Simulation summary

formula  system  method  remark  result
W-doped Σ13 (431)[-111] symmetric tilt GB in fcc Cu  1.02 solute atoms per nm²  DFT (PBEsol)  the same calculation in r2SCAN missed its lab check  minimum segregation energy over all sites, relative to the most stable bulk Cu site (negative if bound) -0.50 eV
C diffusion along the coincident-site Cu(111)/SiO2(0001) heterointerface (O-terminated α-quartz SiO2)  matched at 4:1 surface cells, rotated by 0°, SiO2 strained by 2.8% and 2.8%  r2SCAN meta-GGA  this method missed its lab check; an idealized interface  ΔE_seg (reference: most stable solute site in bulk Cu, negative = segregation favored) -0.64 eV